Q: What does rev-vdW-DF2 give for the reaction CH3CH2C(O)CHCHCHCH* → CH3CH2C(O)CHCHCHC* + H* on Ru(0001)?
A: The C-H distance in the transition state (breaking bond) is 1.55 Å, the magnitude of the transition state's imaginary frequency (rigid slab) is 778 cm-1, the net Bader charge on the adsorbate in the transition state is -1.00 e and the zero-point correction to the forward barrier is -0.08 eV.